The reaction [C7H5O2]* + Ru(tmm)(CO)3 → [C7H5O2]Ru(tmm)(CO)2* + CO (Ru(tmm)(CO)3 = tricarbonyl(trimethylenemethane)ruthenium) at a full inhibitor layer of benzoic acid (bound by PhCOOH + OH* → C7H5O2* + H2O; 3.4 per nm²) on amorphous SiO2 with 4.1 OH/nm² (1.45 nm² surface unit cell) was studied in optB88-vdW//r²SCAN+rVV10 (remark: not checked against measurements; one patch of a glass that a learned potential made; the slab has a lower form), where its transition-state energy (relative to the separated reactants) equals 1.10 eV, its activation barrier (from the adsorbed state) equals 1.89 eV, its reaction energy (from the separated reactants to the adsorbed products) equals 0.68 eV and its reaction energy (from the separated reactants to the separated products) equals 0.90 eV. Within RPBE//r²SCAN+rVV10, a full inhibitor layer of (dimethylamino)trimethylsilane (bound by SiMe3(NMe2) → SiC5H14N* + ½ H2) on bare Rh(111) (0.99 nm² cell, 2.0 molecules per nm²) (remark: r2SCAN+rVV10 missed its lab check on layers' densities and losses; its electronic state is in doubt) is found to have a mean reaction energy per molecule of 1.60 eV. Within transition-state theory on r²SCAN+rVV10, the reaction Ta(NtBu)(NMe2)3 → C10H26N4Ta* + H* (by C-H scission; Ta(NtBu)(NMe2)3 = (tert-butylimido)tris(dimethylamido)tantalum) at a full inhibitor layer of aniline (bound by aniline → C6H6N* + ½ H2; 2.7 per nm²) on bare W(110) (1.48 nm² cell, gas at 10 Pa) (remark: not checked against measurements; a product has no bond to the surface, and might desorb; an unconfirmed saddle; assumes that the H is carried off; the inhibitors move aside, over an unknown barrier; with estimated vibrations) is found to have a log10 of the net rate per site in s⁻¹, ignoring competing reactions (150 °C) of -7.4, a log10 of the net rate per site in s⁻¹, ignoring competing reactions (250 °C) of -7.3 and a log10 of the net rate per site in s⁻¹, ignoring competing reactions (350 °C) of -7.2. Within transition-state theory on rev-vdW-DF2//r²SCAN+rVV10, the reaction N-H* + Ru(EtCp)(dmpd) → N-Ru(dmpd)* + EtCpH (Ru(EtCp)(dmpd) = (2,4-dimethylpentadienyl)(ethylcyclopentadienyl)ruthenium) at a full inhibitor layer of butanal (bound by butanal → C4H8O*; 0.9 per nm²) on a-Si3N4 with an areal density of 4.3 per nm² for NH2 and 4.3 per nm² for NH (in-plane cell area 1.16 nm², pressure of the gas 10 Pa) (remark: not checked against measurements; crowded by its periodic images; its edge-sharing tetrahedra may be unusually reactive; one patch of a glass that a learned potential made; the slab has a lower form; with estimated vibrations) is found to have a log10 of the net rate per site in s⁻¹, ignoring competing reactions (150 °C) of -18.1, a log10 of the net rate per site in s⁻¹, ignoring competing reactions (250 °C) of -14.1 and a log10 of the net rate per site in s⁻¹, ignoring competing reactions (350 °C) of -11.8. Within transition-state theory on r²SCAN+rVV10, the reaction O-H* + Hf(NO3)4 → O-Hf(NO3)3* + HNO3 at a full inhibitor layer of aniline (bound by aniline + OH* → C6H6N* + H2O; 4.2 per nm²), less one molecule per cell, on amorphous HfO2 with 6.7 OH/nm² (in-plane cell area 1.19 nm², pressure of the gas 10 Pa) (remark: not checked against measurements; from a constrained structure, not a true saddle; one patch of a glass that a learned potential made; with estimated vibrations) is found to have a Arrhenius activation energy of the reaction from the adsorbed state (250 °C) of 0.42 eV, a log10 of the prefactor of the reaction from the adsorbed state in s⁻¹ (250 °C) of 10.1, a log10 of the rate constant of the reaction from the adsorbed state in s⁻¹ (250 °C) of 6.0 and a log10 of the reaction probability per collision (250 °C) of -4.8. Within transition-state theory on optB88-vdW//r²SCAN+rVV10, the reaction O-H* + Mo(C6H6)2 → O-Mo(C6H6)(C6H6·H)* on amorphous TiO2 with 4.1 OH/nm² (in-plane cell area 1.46 nm², pressure of the gas 10 Pa) (remark: r2SCAN+rVV10 missed its lab check on sticking probabilities; a lower path may exist; an electron probably moves on adsorption; one patch of a glass that a learned potential made; the adsorbed molecule is an ion; the path was followed in a higher electronic state; with estimated vibrations) is found to have a log10 of the rate constant of the reaction from the adsorbed state in s⁻¹ (250 °C) of -1.9. Tricarbonyl(trimethylenemethane)ruthenium adsorbed on a full inhibitor layer of butanethiol (bound by BuSH + NH2* → C4H9S* + NH3; 3.4 per nm²) on dimerized Si(100)-(2×1) slab bearing one NH2 per dimer along one side of the row and one H per dimer along the other (1.18 nm² surface unit cell) was studied in r²SCAN+rVV10 (remark: not checked against measurements), where its molecular adsorption energy (negative if bound) equals -0.47 eV. Within r²SCAN+rVV10, an inhibitor layer of ethanol (bound by EtOH + OH* → C2H5O* + H2O) on wurtzite CoO(0001) with 5.7 bridging OH per nm² (a model of native cobalt oxide) (1.40 nm² surface unit cell) (remark: this method missed its lab check on layers' densities and losses) is found to have a saturation coverage (until sites run out or further molecules gain over 0.9 eV less than the first) of 5.7 molecules per nm². Within transition-state theory on rev-vdW-DF2//r²SCAN+rVV10, the reaction [C6H6N]* + TiBr4 → Br* + [C6H6N]TiBr3 at a full inhibitor layer of aniline (bound by aniline → C6H6N* + ½ H2; 4.5 per nm²) on bare TiN(100) (1.78 nm² cell, gas at 10 Pa) (remark: not checked against measurements; other bonds change too; with estimated vibrations) is found to have a log10 of the net rate per site in s⁻¹, ignoring competing reactions (250 °C) of -19.7, a log10 of the net rate per site in s⁻¹, ignoring competing reactions (400 °C) of -15.6 and a log10 of the net rate per site in s⁻¹, ignoring competing reactions (550 °C) of -12.9. HfCl4 adsorbed on clean RuO2 (110) facet (1.18 nm² surface unit cell) was studied in RPBE//r²SCAN+rVV10 (remark: not checked against measurements; its electronic state is in doubt; r2SCAN+rVV10's magnetism here may be an artefact), where its molecular adsorption energy (negative if bound) equals -1.09 eV. Tetrakis(dimethylamido)hafnium adsorbed on a full inhibitor layer of butanethiol (bound by BuSH → C4H9S* + ½ H2; 5.9 per nm²) on clean (100) facet of Cu (1.01 nm² surface unit cell) was studied in optB88-vdW//r²SCAN+rVV10 (remark: not checked against measurements), where its molecular adsorption energy (negative if bound) equals -0.93 eV. The initial uptake of tetrakis(ethylmethylamido)hafnium with no inhibitor on bare Cu(111) versus α-cristobalite SiO2(101) with 4.9 NH2 per nm² (precursor at 10 Pa) was studied in transition-state theory on r²SCAN+rVV10 (no better than guessing on published processes) (remark: this method missed its lab check on sticking probabilities; first steps on ideal surfaces, not a film's selectivity; the slab has a lower form; this approach missed its lab check on selectivity; uptake on Cu(111) may be too high), where its log10 of the uptake rate on Cu(111) over that on aminated cristobalite (150 °C) equals 3.2, its log10 of the uptake rate on Cu(111) over that on aminated cristobalite (250 °C) equals 4.4 and its log10 of the uptake rate on Cu(111) over that on aminated cristobalite (350 °C) equals 5.1. The reaction C4H10O3P* + H2O → BuPO3H2 + OH* at a full inhibitor layer of butylphosphonic acid (bound by BuPO3H2 + OH* → PC4H10O3* + H2O; 3.4 per nm²) on a-MoO3 with 4.1 OH/nm² (Mo native oxide model) (1.46 nm² surface unit cell) was studied in r²SCAN+rVV10 (remark: this method missed its lab check on layers' densities and losses; from a constrained structure, not a true saddle; one patch of a glass that a learned potential made), where its activation barrier (from the adsorbed state) equals 1.33 eV and its transition-state energy (relative to the separated reactants) equals 0.87 eV. Within transition-state theory on r²SCAN+rVV10, the reaction Hf(NMe2)4 → C8H23HfN4* + H* (by C-H scission; Hf(NMe2)4 = tetrakis(dimethylamido)hafnium) on bare C54-TiSi2(001) (1.57 nm² cell, gas at 10 Pa) (remark: this method missed its lab check on sticking probabilities; assumes that the H is carried off; the slab has a lower form) is found to have a log10 of the net rate per site in s⁻¹, ignoring competing reactions (150 °C) of 2.5 and a log10 of the net rate per site in s⁻¹, ignoring competing reactions (250 °C) of 3.9. The initial uptake of RuO4 with no inhibitor on Si0.5Ge0.5(100), with OH on each dimer's Si and H on its Ge, on alternate sides of the row versus amorphous SiO2 with 4.1 OH per nm² (precursor pressure of 10 Pa) was studied in transition-state theory on optB88-vdW//r²SCAN+rVV10 (no better than guessing on published processes) (remark: r2SCAN+rVV10 missed its lab check on sticking probabilities; first steps on ideal surfaces, not a film's selectivity; one patch of a glass that a learned potential made; the limits are for a further step that takes 1 s or no time; the slab has a lower form; this approach missed its lab check on selectivity), where its lower limit of log10 of the uptake rate on hydroxylated SiGe over that on SiO2 (150 °C) equals 10.1, its lower limit of log10 of the uptake rate on hydroxylated SiGe over that on SiO2 (250 °C) equals 9.0, its lower limit of log10 of the uptake rate on hydroxylated SiGe over that on SiO2 (350 °C) equals 8.2, its upper limit of log10 of the uptake rate on hydroxylated SiGe over that on SiO2 (150 °C) equals 22.2, its upper limit of log10 of the uptake rate on hydroxylated SiGe over that on SiO2 (250 °C) equals 21.1 and its upper limit of log10 of the uptake rate on hydroxylated SiGe over that on SiO2 (350 °C) equals 20.2. The reaction O-H* + Hf(NMe2)4 → O-Hf(NMe2)3* + HNMe2 (Hf(NMe2)4 = tetrakis(dimethylamido)hafnium) on hydroxylated hexagonal La2O3(0001), with 10.0 OH per nm² (1.20 nm² cell, gas at 10 Pa) was studied in transition-state theory on ωB97M-V//r²SCAN+rVV10 (remark: r2SCAN+rVV10 missed its lab check on sticking probabilities; a lower path may exist; other bonds change too; the slab has a lower form; the surface has many forms, and lower ones may exist), where its log10 of the reverse rate constant in s⁻¹ (250 °C) equals 7.0 and its log10 of the reaction probability per collision (250 °C) equals 0.0. Within r²SCAN+rVV10, (cyclopentadienyl)tris(dimethylamido)hafnium adsorbed on H-passivated 4H-SiC(0001) with one H atom per top-layer Si (0.98 nm² surface unit cell) (remark: on the hexagonally stacked one of this polytype's two terraces) is found to have a shortest distance from the molecule's H to the surface's H of 2.26 Å and a net Bader charge of the adsorbed molecule of -0.01 e. The reaction [C3H5O]* + Ru(tmm)(CO)3 → [C3H5O]Ru(tmm)(CO)2* + CO (Ru(tmm)(CO)3 = tricarbonyl(trimethylenemethane)ruthenium) at a full inhibitor layer of acetone (bound by acetone → C3H5O* + ½ H2; 4.4 per nm²), less one molecule per cell, on clean (0001) facet of Ru (in-plane cell area 1.57 nm², pressure of the gas 10 Pa) was studied in transition-state theory on r²SCAN+rVV10 (remark: not checked against measurements; a lower path may exist; a product has no bond to the surface, and might desorb; from a constrained structure, not a true saddle; the product can fall back, so it assumes a further step that takes 1 s; the top may be a constrained point on the way into the layer; with estimated vibrations), where its log10 of the net rate per site in s⁻¹, ignoring competing reactions (150 °C) equals -10.5, its log10 of the net rate per site in s⁻¹, ignoring competing reactions (250 °C) equals -11.1 and its log10 of the net rate per site in s⁻¹, ignoring competing reactions (350 °C) equals -9.7. Within transition-state theory on optB88-vdW//r²SCAN+rVV10 (no better than guessing on published processes), the initial uptake of (1-ethyl-1,4-cyclohexadiene)(ethylbenzene)ruthenium with no inhibitor on bare Ru(0001) surface versus the bare amorphous Al2O3 surface (precursor pressure of 10 Pa) (remark: r2SCAN+rVV10 missed its lab check on sticking probabilities; first steps on ideal surfaces, not a film's selectivity; one patch of a glass that a learned potential made; the limits are for a further step that takes 1 s or no time; this approach missed its lab check on selectivity; uptake on Ru(0001) may be too high; uptake on bare Al2O3 is rough) is found to have a lower limit of log10 of the uptake rate on Ru(0001) over that on bare Al2O3 (250 °C) of 0.0, a lower limit of log10 of the uptake rate on Ru(0001) over that on bare Al2O3 (350 °C) of 0.0, a upper limit of log10 of the uptake rate on Ru(0001) over that on bare Al2O3 (250 °C) of 1.9 and a upper limit of log10 of the uptake rate on Ru(0001) over that on bare Al2O3 (350 °C) of 2.0. Within transition-state theory on optB88-vdW//r²SCAN+rVV10, the reaction RuCp2 → Ru(C5H5)* + C5H5* (RuCp2 = bis(cyclopentadienyl)ruthenium) on amorphous InGaZnO4 with 6.9 OH/nm² (in-plane cell area 1.16 nm², pressure of the gas 10 Pa) (remark: r2SCAN+rVV10 missed its lab check on sticking probabilities; one patch of a glass that a learned potential made; other bonds change too; the saddle may be that of another motion; the slab has a lower form; with estimated vibrations) is found to have a log10 of the rate constant of the reaction from the adsorbed state in s⁻¹ (250 °C) of -10.3. The reaction Hf(NEtMe)4 → C12H31HfN4* + H* (by C-H scission, on the surface's metal atoms; Hf(NEtMe)4 = tetrakis(ethylmethylamido)hafnium) on uncovered cubic TaN(100) in a distorted form (1.54 nm² surface unit cell) was studied in rev-vdW-DF2//r²SCAN+rVV10 (remark: r2SCAN+rVV10 missed its lab check on barriers; a structure isn't fully relaxed; its electronic state is in doubt; the ideal slab's distortion is peculiar to this cell), where its activation barrier (from the adsorbed state) equals 1.11 eV and its transition-state energy (relative to the separated reactants) equals -1.99 eV. H2 adsorbed on hydroxylated monoclinic ZrO2(-111), with 4.5 bridging OH per nm², carrying the product of Mo(C6H6)2 → Mo(C6H6)* + C6H6 (1.33 nm² cell) was studied in rev-vdW-DF2//r²SCAN+rVV10 (remark: not checked against measurements; the precursor's own reaction is doubtful), where its molecular adsorption energy (negative if bound) equals -0.10 eV. Mo(CO)6 adsorbed on a full inhibitor layer of octylphosphonic acid (bound by OctPO3H2 → OctPO3H2*; 4.5 per nm²), less one molecule per cell, on amorphous Al2O3 with 7.2 OH/nm² (1.11 nm² surface unit cell) was studied in transition-state theory on ωB97M-V//r²SCAN+rVV10 (remark: not checked against measurements; one patch of a glass that a learned potential made; the reference layer relaxed to a lower form; the slab has a lower form; with estimated vibrations), where its Arrhenius activation energy of molecular desorption (250 °C) equals 0.57 eV, its log10 of the rate constant of molecular desorption in s⁻¹ (150 °C) equals 9.6, its log10 of the rate constant of molecular desorption in s⁻¹ (250 °C) equals 10.9 and its log10 of the rate constant of molecular desorption in s⁻¹ (350 °C) equals 11.8. MoOCl4 adsorbed on clean TiC (100) facet (1.21 nm² surface unit cell) was studied in r²SCAN+rVV10, where its change in the cell's dipole moment on adsorption (positive if its positive end points outward) equals -0.93 e Å, its change in work function on adsorption equals 1.44 eV, its zero-point correction to the adsorption energy equals 0.03 eV and its harmonic entropy of adsorption (250 °C, 1 bar) equals -207 J/(mol K). Within transition-state theory on r²SCAN+rVV10, the reaction MoH(C5H5)2* + H2 → MoH2(C5H5)* + CpH on Cp2MoH2-exposed amorphous Ta2O5 (4.7 OH·nm⁻²) carrying O-MoH(C5H5)2* from reaction with O-H*, with H2 released (in-plane cell area 1.27 nm², pressure of the gas 10 Pa) (remark: not checked against measurements; one patch of a glass that a learned potential made; the precursor's own reaction is doubtful; the slab has a lower form) is found to have a log10 of the prefactor of the reaction from the adsorbed state in s⁻¹ (250 °C) of 10.5 and a log10 of the rate constant of the reaction from the adsorbed state in s⁻¹ (250 °C) of -8.2.